Simulation summary

AM05 run on CrNbO4(100) [I-4m2], 5.8 Å film finished: density of states within about 0.2 eV of the Fermi level = 0.269 states/eV per atom, spin polarisation near the Fermi level = 79.30 %, largest spin moment on one atom = 2.659 μB